amorphous InGaZnO_x (In/Ga/Zn molar ratio 1/3/6), O atom (bonded to 1 Ga and 2 Zn; 2.94 Å from the defect) at interstitial H (charge +1; as a hydroxyl; nearest metals Zn at 2.5 Å, Zn at 2.5 Å, Zn at 2.6 Å, Ga at 3.1 Å and In at 3.6 Å)
functional: LAK on r²SCAN geometries
remark: such values missed their lab check; a learned potential made the glass; includes a lasting rearrangement of the glass
¹⁷O quadrupole coupling constant (C_Q): 4.27 MHz

Co(0001) with no preadsorbed species, band of the symmetric Co-Mo stretch of Mo bonded to three Cl, five Co and O (mixed with the motion of the slab's own bonds; one mode per cell) at the reacting site after the step MoOCl4 → MoOCl3* + Cl*, lateral cell size 0.8 nm²
functional: rev-vdW-DF2
remark: the product may have lower forms
average length of the bonds undergoing the stretching vibration: 2.214 Å

α-cristobalite SiO2 (101) slab, NH2 coverage 4.9 nm⁻², etch step (*O)2SiF2 + HF(g) → (*O)SiF3 + *OH (HF breaking the Si-O back bond, with a neighbouring group of the surface as the proton's relay; once the site has reacted with 1 HF), periodic slab with a lateral area of 1.63 nm²
functional: HSE06-D3(BJ)//r²SCAN+rVV10 with a CCSD(T) cluster correction
remark: r2SCAN+rVV10 missed its lab check on barriers; the surface is metastable, as it has a lower form
reaction barrier measured from the adsorbed initial state: 0.84 eV
transition state energy E_TS referenced to the free reactants: 0.31 eV
E_a (reverse): 0.72 eV

α-AlF3(01-12), six-coordinated site, reaction Al(CH3)2* + F* → Al vacancy + AlF(CH3)2(g) at a top Al atom (originally bonded to 6 F), lateral cell area of 1.92 nm²
functional: HSE06-D3(BJ)//r²SCAN+rVV10
remark: not checked against measurements
etch product desorption energy: 3.89 eV

amorphous gallium zinc oxide with an atomic Ga:Zn ratio of 1:1, O atom (bonded to 3 Ga and 1 Zn at 1.85 to 2.25 Å), quenched structure 4, no defects
functional: LAK on r²SCAN geometries
remark: such values missed their lab check; a learned potential made the glass
¹⁷O quadrupole coupling constant (C_Q): 3.57 MHz

elementary step SiBr2Cl* → SiBrCl* + Br* on the Si-terminated (210) surface of HfSi (cell with b < c < a)
functional: rev-vdW-DF2
breaking Si-Br bond distance at the TS: 3.01 Å
magnitude of the imaginary vibrational wavenumber at the saddle point, slab kept rigid: 73 1/cm
Q_ads^TS (Bader, net): -0.89 e
ZPE(TS) − ZPE(reactant state): -0.01 eV

ZB GaN containing 25% zinc and 25% germanium (cation basis), relaxed lattice parameters and positions (zero stress), one Ga24Zn12Ge12N48 SQS, no configurational averaging
functional: DFT (PBEsol)
remark: not checked against measurements
lattice parameter a: 4.503 Å

reaction SiH3Cl* → SiH2Cl* + H* on Si-terminated MnP-type RhSi(011) (axes b < a < c) precovered with 4.4 CH2CHCH2 per nm², simulation cell of 1.58 nm² in the surface plane
functional: harmonic transition-state theory on RPBE//rev-vdW-DF2
remark: an adsorbed state may be short-lived; the layer rearranges into a higher form than its reference, and a lower one may exist; DFT didn't follow the whole path; the reactant is unbound in this method, so this means little
base-10 logarithm of the forward reaction rate constant in s⁻¹ at 200 °C: -3.0
base-10 logarithm of the forward reaction rate constant in s⁻¹ at 300 °C: -0.5
base-10 logarithm of the forward reaction rate constant in s⁻¹ at 400 °C: 1.2

F-passivated 2×1 Si(100) surface with each dimer atom capped by a single F, one impact of a neutral 75 eV Ar atom, normal incidence (polar angle 0°), impact parameter 0.1 Å to the highest atom (F), 0.11 Å to F 1.5 Å above the top and 0.60 Å to Si at the top, slab temperature 0 K, at the force maximum on the projectile
functional: PBEsol on r²SCAN geometries
remark: not checked against measurements; one trajectory, not a mean
PE vs. resting slab + distant projectile: 30.21 eV

GaN (space group P63mc) doped with 2.7×10²¹ cm⁻³ Hg (6.25% of the Ga sublattice), periodic neutral impurities, r2SCAN lattice of the undoped host, spin-orbit coupling neglected
functional: HSE06 on r²SCAN geometries
remark: not checked against measurements; the valence band edge is ill-defined
calculated E − E_VBM of the second-lowest minority-spin impurity band in the gap, band average: 1.09 eV
calculated lowest energy of the second-lowest minority-spin intragap impurity band above the VB edge: 0.67 eV
calculated top of the second-lowest minority-spin impurity band in the band gap, measured from the valence-band maximum: 1.39 eV
fractional occupancy of the second-lowest impurity band in the band gap, minority spin: 11 %
Hg share of the second-lowest minority-spin impurity band in the gap: 20 %
contribution from atoms neighbouring the Hg impurity to the second-lowest-lying minority-spin defect band in the gap: 65 %

sellaite (magnesium fluoride), substitutional Nb on the Mg site
functional: G0W0@r²SCAN + r²SCAN relaxation energies
remark: less sure for a partly filled d or f shell; an unsure finite-size correction; the host's gap may be too narrow; a doubtful quasiparticle; not converged with the cell's size; not checked against measurements
transition level ε(3+/2+) measured from the VBM: 3.50 eV

a Ga vacancy near the interface of SiO2 on GaN(1-100), 0.6 Å into the GaN from interface 2, at a site bonded to 3 N + 1 O, Fermi level at the VBM of GaN, against α-Ga
functional: r2SCAN meta-GGA
remark: one site in one model; not converged with the cell's size; not checked against measurements
formation energy (q = -3): 12.73 eV